- tetragonal TbNi2Sb2 in P4/nmm, no. 129: r2SCAN calculated density 9.00 g cm⁻³, E_hull (compound itself excluded from the hull) 92 meV/atom, DOS at the Fermi level 0.39 per eV per atom
- tetragonal HgCdSe2 in P-4m2, no. 115, N(i) defect: the study of a defect (r2SCAN+rVV10, against HSE06's band edges) E_form (mid-gap Fermi level, growth conditions favoring the defect) 3.95 eV, interstitial formation energy at mid-gap (elemental reference) 2.92 eV
- monoclinic Fe4Al3Si in C2/m, no. 12: r2SCAN calculated electronic band gap 0.00 eV
- orthorhombic Sn2(BF4)F3 in Pnma, no. 62: r2SCAN+rVV10 modulus of rigidity (G) 6 GPa, E 16 GPa
- orthorhombic Ru5Ir3 in Pmm2, no. 25: r2SCAN compression modulus 356 GPa
- Y2MnFeO6 in P21/c: r2SCAN+U calculated density 5.64 g cm⁻³, E_hull (compound itself excluded from the hull) 8 meV/atom
- orthorhombic LaY2Ge4 in Immm, no. 71: r2SCAN modulus of rigidity (G) 35 GPa, E 91 GPa
- tetragonal CaMg4Zn2 in P42/mnm, no. 136: r2SCAN+rVV10 average surface energy of the equilibrium crystal shape 0.88 J/m², flatness of the Wulff polyhedron 1, crystal elongation from the Wulff construction 1.05, Wulff crystal sphericity 0.97, ΔEf (5 nm particle) 0.039 eV per atom